Calculated properties

According to HISS, a-In-Al-Zn-O (In:Al:Zn = 3:1:2) containing an H_i defect (remark: a learned potential made the glass; not checked against measurements) has a s.d. across samples of the charge transition level (CTL) for +1/-1 (each charge at its own lowest-energy site, hydride-only data for charge -1) of 0.09 eV.
At the HISS level, H interstitial in an amorphous In-Sn mixed oxide (In:Sn = 9:1 by moles of metal) (remark: a learned potential made the glass; not checked against measurements; some of its traps are shallow in r2SCAN, and may ionise in a larger cell) shows a spread (σ) between samples of the ε(+1/-1) level, each charge at its own most stable site of 0.07 eV.
At the HSE06 (relaxed in HSE06) level, interstitial H in amorphous In-Sn-Zn oxide (In:Sn:Zn = 1:1:1) (remark: a learned potential made the glass; not checked against measurements; the RPA puts such levels lower in energy; some of its traps are shallow in r2SCAN, and may ionise in a larger cell) shows a spread (σ) between samples of the ε(+1/-1) level, each charge at its own most stable site of 0.21 eV.
At the HSE06 level, H interstitial in an amorphous In-Mg mixed oxide (In:Mg = 5:1 by moles of metal) (remark: a learned potential made the glass; not checked against measurements; the RPA puts such levels lower in energy) shows a s.d. across samples of the charge transition level (CTL) for +1/-1 (each charge at its own lowest-energy site, hydride-only data for charge -1) of 0.10 eV.